r²SCAN run on InAs (space group F-43m), stretched along [111] with all other stress components relaxed to a constant 4 GPa hydrostatic pressure, stress and strain in excess of their hydrostatic values finished: bond distance r_In–As (bond with the largest elongation, ε_tensile = 12.5%) = 2.779 Å, bond distance r_In–As (bond with the largest elongation, ε_tensile = 15%) = 2.836 Å, bond distance r_In–As (bond with the largest elongation, ε_tensile = 17.5%) = 2.896 Å, bond distance r_In–As (bond with the largest elongation, ε_tensile = 20%) = 2.989 Å, bond distance r_In–As (bond with the largest elongation, ε_tensile = 21.4%) = 3.042 Å, bond distance r_In–As (bond with the largest elongation, ε_tensile = 22.5%) = 3.088 Å